DFT results

1. MoMn₃B₄ [Pm, no. 6]: PET-OMat-S (machine-learned potential) B0 245 GPa
2. CaScCuS₃ [Cmcm, no. 63]: BEEF-vdW calculated band-gap energy 1.09 eV
3. SmCo₃B₂ [P6/mmm, no. 191], [0001] axis strained uniaxially by -1.2%: DFT-PBEsol density of states within about 0.2 eV of the Fermi energy 1.948 states/eV per atom, spin polarisation of the electronic states near the Fermi level 72.04 %, highest spin moment of any atom 5.287 μ_B, energy relative to the unstrained structure 0.629 meV/atom, stress along the uniaxial loading direction (positive for tension) -1.152 GPa
4. BaRuO₃ [P6₃mc, no. 186]: PBEsol+DMFT maximum long-time d-shell magnetic moment in the paramagnetic phase 0.788 μ_B, max. instantaneous d moment 1.663 μ_B, mass enhancement factor 2.009
5. inverse perovskite La₃InN, (001) in-plane biaxial strain of +4.5%, no out-of-plane cell relaxation: PET-OMat-S (machine-learned potential) lowest zone-center optical phonon frequency (negative if imaginary) 65.65 cm-1
6. MgAlInS₂Te₂ [C2, no. 5]: DFT (LDA) me* 0.22 m_e
7. modified spinel Mg₂SiO₄, biaxially strained by +3.6% in the (001) plane: DFT-PBEsol (remark: doubtful: two programs disagree under PBEsol) directionally averaged hole effective mass (harmonic mean) 2.127 m_e
8. Y₂MnB₂C₂ [Ibam, no. 72]: DFT-PBE lattice constant a 7.903 Å, b 9.786 Å, c-axis lattice parameter 5.238 Å
9. A-type Y₂O₃, ε = -3.6% along [11̄00], all other strain components zero: hybrid DFT (HSE06) average distance from each atom to its closest neighbor 2.221 Å, shortest Y–neighbor distance in the first coordination shell 2.158 Å, distance from Y to its farthest first-shell neighbor 2.549 Å
10. Ti₂ZnGa [P4/mmm, no. 123]: TM density of states within about 0.2 eV of the Fermi energy 0.892 states/eV per atom, average vF 2.568 10⁵ m/s
11. TaPd₇ [I4/mmm, no. 139], biaxially strained by -1.5% in the (110) plane: DFT (r2SCAN) lattice constant a 3.955 Å, c-axis lattice parameter 15.26 Å, theoretical density 12.88 g/cm³, average distance from each atom to its closest neighbor 2.721 Å, shortest Pd–neighbor distance in the first coordination shell 2.709 Å, distance from Pd to its farthest first-shell neighbor 2.838 Å
12. Hf2PdSi2 [P4/mbm]: BEEF-vdW enthalpy of formation -0.82 eV per atom
13. RhGe [Pnma], +0.75% shear strain between [010] and [001]: DFT (r2SCAN) density of states within about 0.2 eV of the Fermi energy 0.455 states/eV per atom, energy relative to the unstrained structure 0.207 meV/atom, τ_shear 0.626 GPa
14. KBaP [F4̄3m, no. 216], biaxially strained by +2.4% in the (110) plane: DFT (LDA) atomic volume 35.0 Å3/atom
15. LaFe₄Al₈ [I4/mmm, no. 139], P = 5 GPa: WC density of states within about 0.4 eV of the Fermi energy 0.617 states/eV per atom, spin polarisation of the electronic states near the Fermi level -29.60 %, highest spin moment of any atom 1.450 μ_B
16. CaNiO3 [P63mc]: AM05 calculated band-gap energy 1.12 eV